DFT (r2SCAN) run on Hf2AlO (space group P6_3/mmc, No. 194) finished: theoretical density = 10.81 g cm⁻³, mean nearest-neighbour (NN) spacing = 2.455 angstrom, lattice parameter a = 3.070 angstrom, unit-cell parameter c = 15.06 angstrom, average distance from the Hf site to its 3 nearest neighbors = 2.309 angstrom
DFT (r2SCAN) run on delafossite CuScO2 (space group R-3m) (remark: without LO-TO splitting) finished: highest Γ-point phonon frequency = 601 cm⁻¹
r2SCAN-L run on VCrIr3Mn3 (space group P-6m2, No. 187) finished: average DOS within approximately ±0.2 eV of the Fermi level = 1.398 states/eV per atom
DFT (PBEsol) run on BaAl2PtSi (space group I4mm, No. 107) finished: formation enthalpy = -0.72 eV per atom